DFT results

The band of the antisymmetric Si-O stretch of O bonded to two Si (one mode per cell) at the reacting site after the step O-SiMe3* + SiCl4 → O-SiCl3* + SiMe3Cl (earlier: SiMe3(NMe2) binds at O-H and loses NMe2 as HNMe2) on (101)-oriented alpha-cristobalite SiO₂ with 4.9 Q3 Si-OH surface sites per nm² (1.6 nm² per periodic cell) was studied in rev-vdW-DF2 (remark: such values missed their lab check in r2SCAN+rVV10; the product may have lower forms), where its harmonic wavenumber equals 1093 cm-1.